First-principles data

At the DFT (r2SCAN) level, Mg2MoGa3 (Cmcm, No. 63) shows a PDOS(EF) of molybdenum 4d orbitals per eV per atom of Mo of 0.52, a PDOS(EF) of gallium 4s orbitals per eV per atom of Ga of 0.012 and a PDOS(EF) of gallium 4p orbitals per eV per atom of Ga of 0.20.
At the DFT (r2SCAN) level, SrSeO3 (P21/m, No. 11) shows a stiffness coefficient c11 of 121 GPa, a stiffness coefficient c12 of 46.1 GPa, a stiffness coefficient c13 of 34.6 GPa, a stiffness coefficient c22 of 113 GPa, a stiffness coefficient c23 of 24.1 GPa and a stiffness coefficient c33 of 102 GPa.